Computed values

Q: What does harmonic transition-state theory on r2SCAN+rVV10//rev-vdW-DF2 give for SiI2OH* → SiIOH* + I* on the Si-terminated (10-11) surface of hexagonal MoSi2 (remark: the same calculation in rev-vdW-DF2 missed its lab check on barriers; the barrier may be too low, as DFT didn't follow the whole path)?
A: The log10 of the forward rate constant in s⁻¹ (200 °C) is 11.4, the log10 of the forward rate constant in s⁻¹ (300 °C) is 11.6 and the log10 of the forward rate constant in s⁻¹ (400 °C) is 11.8.

Task: estimate the harmonic transition-state theory on RPBE//rev-vdW-DF2 result for the reaction Ti(CH3CH(CH3)O)3(CH3C(CH3)O)* → Ti(CH3CH(CH3)O)3* + CH3C(CH3)O* on Si/Ti-terminated Ti5Si3(0001) (remark: the program warned about an electronic state).
Answer: log10 of the forward rate constant in s⁻¹ (200 °C) 13.0, log10 of the forward rate constant in s⁻¹ (300 °C) 13.1, log10 of the forward rate constant in s⁻¹ (400 °C) 13.1 and log10 of the backward rate constant in s⁻¹ (300 °C, per site at unit coverages) -4.1

Q: What does harmonic transition-state theory on r2SCAN+rVV10//rev-vdW-DF2 give for the reaction Al(C2H5)2(dmap)* → Al(C2H5)(dmap)* + C2H5* on Al/Cu-terminated θ-CuAl2(101) (dmap: 1-dimethylamino-2-propoxide) (remark: the same calculation in rev-vdW-DF2 missed its lab check on barriers)?
A: The log10 of the forward rate constant in s⁻¹ (200 °C) is 6.2, the log10 of the forward rate constant in s⁻¹ (300 °C) is 7.3, the log10 of the forward rate constant in s⁻¹ (400 °C) is 8.1, the log10 of the backward rate constant in s⁻¹ (300 °C, per site at unit coverages) is 0.9 and the log10 of the reaction probability per collision from the gas (300 °C) is 0.0.

Task: estimate the harmonic transition-state theory on r2SCAN+rVV10//rev-vdW-DF2 result for the reaction SiF3N(CH3)2* → N(CH3)2* + SiF3* on Ni/Si-terminated NiSi(010) (axes b < a < c) (remark: the same calculation in rev-vdW-DF2 missed its lab check on barriers).
Answer: log10 of the forward rate constant in s⁻¹ (200 °C) 9.9, log10 of the forward rate constant in s⁻¹ (300 °C) 10.3, log10 of the forward rate constant in s⁻¹ (400 °C) 10.5, log10 of the backward rate constant in s⁻¹ (300 °C, per site at unit coverages) 3.2 and log10 of the reaction probability per collision from the gas (300 °C) -1.0

Q: What does harmonic transition-state theory on optB88-vdW//rev-vdW-DF2 give for the elementary step CH3C(CH2)NH2* + * → CH3C(CH)NH2* + H* on Pt(111) (remark: the same calculation in rev-vdW-DF2 missed its lab check on barriers)?
A: The log10 of the forward rate constant in s⁻¹ (200 °C) is 3.8, the log10 of the forward rate constant in s⁻¹ (300 °C) is 5.4, the log10 of the forward rate constant in s⁻¹ (400 °C) is 6.6, the log10 of the backward rate constant in s⁻¹ (300 °C, per site at unit coverages) is 6.3 and the log10 of the reaction probability per collision from the gas (300 °C) is 0.0.

Task: estimate the harmonic transition-state theory on optB88-vdW//rev-vdW-DF2 result for the surface step N2H4* + Cl* → NH2NH* + HCl* on an Ru(0001) slab carrying 5.9 preadsorbed Cl atoms per nm² (lateral cell area: 1.02 nm²) (remark: the same calculation in rev-vdW-DF2 missed its lab check on clean surfaces' barriers).
Answer: log10 of the forward rate constant in s⁻¹ (200 °C, per site at unit coverages) -4.8, log10 of the forward rate constant in s⁻¹ (300 °C, per site at unit coverages) -1.7, log10 of the forward rate constant in s⁻¹ (400 °C, per site at unit coverages) 0.5 and log10 of the backward rate constant in s⁻¹ (300 °C, per site at unit coverages) 6.0

Task: estimate the harmonic transition-state theory on r2SCAN+rVV10//rev-vdW-DF2 result for cleavage of adsorbed cyclo[CH(SiH2)CHCHCHCH] into adsorbed cyclopentadienyl and adsorbed SiH2 on the Si-terminated Mo5Si3(110) surface (remark: the same calculation in rev-vdW-DF2 missed its lab check on barriers).
Answer: log10 of the forward rate constant in s⁻¹ (200 °C) 2.8, log10 of the forward rate constant in s⁻¹ (300 °C) 4.7, log10 of the forward rate constant in s⁻¹ (400 °C) 6.1 and log10 of the backward rate constant in s⁻¹ (300 °C, per site at unit coverages) 8.6

Q: What does harmonic transition-state theory on rev-vdW-DF2 give for bond scission in adsorbed SiHCl yielding SiH* + Cl* on the Si/Ti-terminated (131) plane of the C54 polymorph of TiSi2 (Miller indices for a < b < c) (remark: this method missed its lab check on barriers; the saddle has no imaginary mode on a rigid slab)?
A: The log10 of the forward rate constant in s⁻¹ (200 °C) is 12.4, the log10 of the forward rate constant in s⁻¹ (300 °C) is 12.4, the log10 of the forward rate constant in s⁻¹ (400 °C) is 12.4 and the log10 of the backward rate constant in s⁻¹ (300 °C, per site at unit coverages) is 6.5.

Q: What does harmonic transition-state theory on optB88-vdW//rev-vdW-DF2 give for the reaction ZrCp2Cl* → ZrCpCl* + (Cp)* on Al-terminated D023-ZrAl3(110) (remark: the same calculation in rev-vdW-DF2 missed its lab check on barriers; the barrier may be far too high, as the path may not begin at the reactant's lowest pose)?
A: The log10 of the forward rate constant in s⁻¹ (200 °C) is 4.6, the log10 of the forward rate constant in s⁻¹ (300 °C) is 6.1, the log10 of the forward rate constant in s⁻¹ (400 °C) is 7.2 and the log10 of the backward rate constant in s⁻¹ (300 °C, per site at unit coverages) is 3.9.

Task: estimate the harmonic transition-state theory on rev-vdW-DF2 result for CH3OH* → CH2OH* + H* on Mo(321) precovered with 2.7 CH2CHCH2/nm² (lateral cell area: 1.11 nm²) (remark: this method missed its lab check on clean surfaces' barriers; the layer rearranges into a higher form than its reference, and a lower one may exist).
Answer: log10 of the forward rate constant in s⁻¹ (200 °C) 6.9, log10 of the forward rate constant in s⁻¹ (300 °C) 7.9, log10 of the forward rate constant in s⁻¹ (400 °C) 8.6 and log10 of the backward rate constant in s⁻¹ (300 °C, per site at unit coverages) 1.7

Task: estimate the harmonic transition-state theory on optB88-vdW//rev-vdW-DF2 result for the reaction Co(tmeda)Cl2* → Co(tmeda)Cl* + Cl* on Si-terminated CoSi2(111) precovered with 6.1 Co per nm² (1.49 nm² cell, tmeda: tetramethylethylenediamine) (remark: the same calculation in rev-vdW-DF2 missed its lab check on clean surfaces' barriers; an adsorbed state may be short-lived; the saddle has no imaginary mode on a rigid slab; may be too fast, as any rise to the separated fragments isn't counted).
Answer: log10 of the forward rate constant in s⁻¹ (200 °C) 12.4, log10 of the forward rate constant in s⁻¹ (300 °C) 12.4 and log10 of the forward rate constant in s⁻¹ (400 °C) 12.4

Task: estimate the harmonic transition-state theory on rev-vdW-DF2 result for the reaction WO2Cl2* → WO2Cl* + Cl* on Si-terminated tetragonal WSi2(112) precovered with 14.5 Si per nm² (1.24 nm² cell) (remark: this method missed its lab check on clean surfaces' barriers; the surface itself rearranges; the search may have missed a lower arrangement of the layer; may be too fast, as any rise to the separated fragments isn't counted).
Answer: log10 of the forward rate constant in s⁻¹ (200 °C) 8.2, log10 of the forward rate constant in s⁻¹ (300 °C) 8.8 and log10 of the forward rate constant in s⁻¹ (400 °C) 9.2